DFT results

compound	space group	case	experiment	theory	calculated band gap [eV]
chalcopyrite ZnSiAs2	I-42d	-	band gap = 1.7 eV (chalcopyrite, 300 K, direct)	HSE06@PBE	1.76
BiSb3Te6	-	two-dimensional crystal	-	DFT (PBEsol)	0.72
Al4Sb3As	P-43m	-	-	HSE06 hybrid DFT	1.38
LiCoF4	P21/c	no spin	-	DFT (PBEsol)	0.24
GeSc2Te4	-	two-dimensional crystal, uniaxial Δa/a_0 = +1.6%, with a the shortest lattice vector	-	WC	0.78
In3GaO6	R3	-	-	DFT (PBEsol)	1.39
AuCl	-	two-dimensional crystal, under an in-plane biaxial strain of -0.5%	-	HSE06 hybrid DFT	3.42
rhombohedral CoIr2Ru2	R3m, rhombohedral	+4.5% uniaxial strain parallel to [0001]	-	r2SCAN meta-GGA	0.00